Calculated properties

According to r2SCAN, Mg3Ag4In (P4/mmm) has an Ag 4d partial density of states at the Fermi level per eV per Ag atom of 0.028, an In 5s partial density of states at the Fermi level per eV per In atom of 0.061 and an In 5p partial density of states at the Fermi level per eV per In atom of 0.49.
According to r2SCAN+rVV10, Rb4Pu3ZrS8 (R-3m) has a Pu 6d partial density of states at the Fermi level per eV per Pu atom of 0.31, a Pu 5f partial density of states at the Fermi level per eV per Pu atom of 1.98, a Zr 4d partial density of states at the Fermi level per eV per Zr atom of 0.98 and a S 3p partial density of states at the Fermi level per eV per S atom of 0.045.
At the r2SCAN level, Sr2CuAg3Sn4 (P-4m2) shows a Sr 4d partial density of states at the Fermi level per eV per Sr atom of 0.36, a Cu 3d partial density of states at the Fermi level per eV per Cu atom of 0.15, an Ag 4d partial density of states at the Fermi level per eV per Ag atom of 0.071, a Sn 5s partial density of states at the Fermi level per eV per Sn atom of 0.062 and a Sn 5p partial density of states at the Fermi level per eV per Sn atom of 0.55.
According to r2SCAN, La4Ni3Ga (Pmm2) has a La 5d partial density of states at the Fermi level per eV per La atom of 0.84, a La 4f partial density of states at the Fermi level per eV per La atom of 0.087, a Ni 3d partial density of states at the Fermi level per eV per Ni atom of 0.31, a Ga 4s partial density of states at the Fermi level per eV per Ga atom of 0.015 and a Ga 4p partial density of states at the Fermi level per eV per Ga atom of 0.48.
At the r2SCAN level, MnPdCuAu (I-4m2) shows a Mn 3d partial density of states at the Fermi level per eV per Mn atom of 0.16, a Pd 4d partial density of states at the Fermi level per eV per Pd atom of 0.10, a Cu 3d partial density of states at the Fermi level per eV per Cu atom of 0.070 and an Au 5d partial density of states at the Fermi level per eV per Au atom of 0.040.
According to r2SCAN, Ti6AlGe3 (Cmcm) has a Ti 3d partial density of states at the Fermi level per eV per Ti atom of 1.06, an Al 3p partial density of states at the Fermi level per eV per Al atom of 0.17, a Ge 4s partial density of states at the Fermi level per eV per Ge atom of 0.007 and a Ge 4p partial density of states at the Fermi level per eV per Ge atom of 0.097.
At the r2SCAN level, Nb5Ga13 (Cmmm) shows a Nb 4d partial density of states at the Fermi level per eV per Nb atom of 0.81, a Ga 4s partial density of states at the Fermi level per eV per Ga atom of 0.012 and a Ga 4p partial density of states at the Fermi level per eV per Ga atom of 0.072.
At the r2SCAN level, Ag2ZnInS4 (I-4) shows an Ag 4d partial density of states at the Fermi level per eV per Ag atom of 0.72, a Zn 3d partial density of states at the Fermi level per eV per Zn atom of 0.058, an In 5s partial density of states at the Fermi level per eV per In atom of 0.008, an In 5p partial density of states at the Fermi level per eV per In atom of 0.051 and a S 3p partial density of states at the Fermi level per eV per S atom of 0.98.